First-principles data

r²SCAN run on LaIrSb (space group P31m), neutral Sb-on-Ir antisite (next to 6 La and 3 Sb), 27-atom cell finished: average outward displacement of the defect's nearest neighbors = 0.131 angstrom, maximum displacement of a host atom from its unrelaxed position = 0.497 angstrom
GGA-PBEsol run on Ta3TiC3Si (space group #8), neutral tantalum vacancy (VTa) (site 3 of 3), 24-site supercell finished: average outward displacement of the defect's nearest neighbors = 0.073 angstrom, maximum displacement of a host atom from its unrelaxed position = 0.253 angstrom
r²SCAN run on Sc6InS4 (space group #11), neutral indium-on-sulfur antisite defect (InS) (site 2 of 2), 44-site supercell finished: average outward displacement of the defect's nearest neighbors = 0.140 angstrom, maximum displacement of a host atom from its unrelaxed position = 0.204 angstrom
HSE run on BiGaO3 (space group #26), neutral oxygen vacancy (VO) (site 1 of 3), 30-site supercell finished: average outward displacement of the defect's nearest neighbors = 0.015 angstrom, maximum displacement of a host atom from its unrelaxed position = 0.313 angstrom